- amorphous CaMgSi2O6, reaction Ca-O + H2O → Ca-OH + H-O of one molecule with one Ca-O bond, at one 2.27 Å bond picked as typical, with the attacked Ca bonded to 6 O, and the leaving O to 1 Si and 2 Ca at angles of 117° and 135° to the bond: r2SCAN on r2SCAN+rVV10 geometries (remark: the same calculation in r2SCAN+rVV10 missed its lab check on reaction energies; a learned potential made the glass; other bonds change too; the search is unsure in glasses with a metal; the attacked bond doesn't fully break) reaction energy (from the free gas and the empty glass, negative if favourable) 0.66 eV
- α-cristobalite SiO2(101) with 4.9 single silanols per nm², reaction O-SiH(NMe2)2* + NH2 → O-Si(NMe2)2* + NH3 (hydrogen abstraction by a radical; following O-H* + SiH(NMe2)3 → O-SiH(NMe2)2* + HNMe2; the grafted Si is bonded to one O of the surface), 1.63 nm² cell: HSE06-D3(BJ)//r2SCAN+rVV10 (remark: not checked against measurements) reaction energy (from the separated reactants to the separated products) -0.73 eV, reaction energy (from the separated reactants to the adsorbed products, before desorption) -1.31 eV, desorption energy of the gaseous product 0.58 eV
- the reaction C6H6* → cyclo[CCHCHCHCHCH]* + H* on Ir(111): rev-vdW-DF2 (remark: not checked against measurements) reaction energy (each species adsorbed separately) 0.56 eV
- a-SiN:H ([H] = 20 at.%, cell composition Si44N62H26), reaction Si-H + H2S → Si-SH + H2 of one molecule with one Si-H bond, averaged over 3 representative bonds: rev-vdW-DF2 on r2SCAN+rVV10 geometries (remark: the same calculation in r2SCAN+rVV10 missed its lab check on reaction energies; the glass is a bond-switching model) reaction energy (from the free gas and the empty glass, with the by-product removed to the gas, negative if favourable) -0.02 eV